Simulation summary

crystal; space group; case; functional; result
Cd3GeS3Te; Amm2; -; r²SCAN; calculated Eg (direct) 1.674 eV
PbCdSe2; Pmc21; -; SCAN0; "calculated Eg (direct) 3.192 eV; median ħω of optical transitions 5.746 eV"
SrHOF; P63mc; +3% shear strain between [1-100] and [11-20]; PBEsol; calculated Eg (direct) 4.785 eV
ordered Ba2GeN2BrI0.5Cl0.5; P1; -; r²SCAN; calculated Eg (direct) 3.239 eV